First-principles data

Ta4NiP [P4/mcc] by r2SCAN => superconducting gap parameter Δ 0.18 meV, superconducting gap spread 47 %, London penetration depth λ_L 75 nm, SC coherence length (ξ) 240 nm, γ (with electron-phonon mass enhancement) 13 mJ/(K² mol of formula units), sum of the spin-up and spin-down DOS at the Fermi energy 0.63 per eV per atom